Computed values

HfO2 (Pa-3), on the lattice of PtO2 by evGW@r²SCAN => computed min. direct gap 7.194 eV, median optical excitation energy 12.49 eV [observed: unstrained HfO2 (phase not stated): smallest direct gap = 5.9 eV]
CTe2 (Cmce, No. 64) by LDA (VWN) => computed min. direct gap 0.822 eV
AgLaSrS2Se (Cmcm, No. 63) by GW (G0W0@r²SCAN) => computed min. direct gap 2.961 eV
Sb2Ga2SSe5 (Cm), +0.75% uniaxial strain along [001] by r²SCAN+D3(BJ) => computed min. direct gap 0.769 eV
CoNbSi (R-3m, No. 166) by optB86b-vdW (remark: doubtful: the gap is so narrow that the bands may be crossed or inverted) => computed min. direct gap 0.029 eV
C28H10F8Se4 (P21/c), on the lattice of C28H10F8S4 by PBE0-1/3 => computed min. direct gap 3.247 eV
MoSr2O5 (I4mm, No. 107), using the Ba2MoO5 cell parameters by r2SCAN => computed min. direct gap 3.607 eV
Mg5Se4Te (I4/m, No. 87) by GLLB-SC => computed min. direct gap 3.578 eV